r2SCAN run on gallium aluminum nitride (GaAl2N3) (P31m), (10-10) slab, 9.4 Å thick film finished: electron affinity = 2.99 eV
r2SCAN run on CaRbCO3F (P-6m2), (11-20) slab, 7.7 Å thick film finished: electron affinity = 1.28 eV
optPBE-vdW run on tin mercury selenide (Sn5HgSe6) (C2/m), (010) slab, 12.5 Å thick film finished: electron affinity = 4.15 eV
HSE06+D3(BJ) run on Ga6Te3SeS2 (Cm), sheet, 2 layers (remark: doubtful) finished: electron affinity = 3.30 eV
r2SCAN run on Mg2CdZn2Se5 (Imm2), (100) surface, 6.2 Å film finished: electron affinity = 3.44 eV
LDA run on Zn3CdSe2Te2 (P3m1), (11-20) slab, 4.2 Å thick film finished: electron affinity = 3.33 eV
PBEsol run on KAg2PSe4 (I-42m), (100) surface, 6.8 Å film finished: electron affinity = 3.46 eV
r2SCAN run on LaAuO (P4/nmm), (101) surface, 10.6 Å film finished: electron affinity = 3.21 eV
r2SCAN+D3(BJ) run on lead cadmium iodide (Pb2CdI6) (P-31m), 2D sheet, 2 layers thick finished: electron affinity = 3.71 eV
LDA run on wolframite-type scandium niobate (P2/c), (010) slab, 5.7 Å thick film finished: electron affinity = 4.13 eV
HSE06 run on gold gallium sulfide (AuGaS2) (R-3m), (11-20) slab, 7.2 Å thick film finished: electron affinity = 3.65 eV
LDA run on InBi3Sb2Te9, 2D sheet (remark: doubtful) finished: electron affinity = 4.55 eV
r2SCAN+D3(BJ)-ATM run on TiCdTeO6 (P312), (11-20) slab, 10.3 Å thick film finished: electron affinity = 5.33 eV
optPBE-vdW run on indium aluminum sulfide (InAlS3) (C2/m), 2D sheet, 1L finished: electron affinity = 5.50 eV
PBEsol+D3(BJ) run on Ba2Si3O8 (P21/c), (001) surface, 13.9 Å film finished: electron affinity = 2.09 eV
HSE06 run on CuGe2As3 (Cc), (010) slab, 11.9 Å thick film finished: electron affinity = 4.66 eV
HSEsol run on rubidium scandium mercury bromide (RbScHgBr6) (P312), (11-20) slab, 10.6 Å thick film finished: electron affinity = 4.45 eV
HSE06 run on Cu3O2F2 (P2_1/c), (010) slab, 9.0 Å thick film finished: electron affinity = 4.04 eV
HSE06 run on silver copper fluoride (AgCuF3) (Pnma), (100) slab, 8.3 Å thick film (remark: doubtful) finished: electron affinity = 4.69 eV
HISS run on Cs2HOCl, (010)-cut slab, ~9 Å thick, indexed on the ordered crystal's axes finished: electron affinity = 0.91 eV
PBEsol run on beta-SrCN2 (R-3m), (10-10) surface, 5.7 Å film finished: electron affinity = 2.88 eV
HSE06 run on silver gold gallium fluoride (Ag2AuGaF6) (C2/m), (010) slab, 4.3 Å thick film finished: electron affinity = 3.83 eV
mBEEF run on CsRbCd2P2 (P-3m1), (11-20) surface, 8.8 Å film finished: electron affinity = 2.27 eV
LDA run on HgRbF2Br (P2_1/m), (010) slab, 9.7 Å thick film finished: electron affinity = 4.07 eV
HSE06 run on RbLiSe (P4/nmm), (100) surface, 20.5 Å film finished: electron affinity = 1.54 eV
r2SCAN+SOC run on tantalum molybdenum silicide (Ta2MoSi2) (P4/mbm), (100) slab, 6.5 Å thick film finished: electron affinity = 4.47 eV
LDA run on Ga4InAsSb4 (R3m), (11-20) slab, 6.5 Å thick film finished: electron affinity = 4.64 eV
optB88-vdW run on Mg2SeI2 (R-3m), sheet, 2 layers finished: electron affinity = 3.49 eV
r2SCAN+rVV10 run on GeTiSe3 (R-3), sheet, 2 layers finished: electron affinity = 5.06 eV
r2SCAN+rVV10 run on yttrium chromium manganese oxide (Y2CrMnO6) (P2_1/c), (010) slab, 8.5 Å thick film (remark: not the ground state) finished: electron affinity = 3.77 eV
HISS run on α-gallia, (11-20) slab, 10.0 Å thick film finished: electron affinity = 4.57 eV [expt.: Ga2O3 (β): electron affinity = 4 eV (bulk)]
r2SCAN run on Zn5SSe2Te2 (I-4m2), (100) slab, 4.1 Å thick film finished: electron affinity = 3.20 eV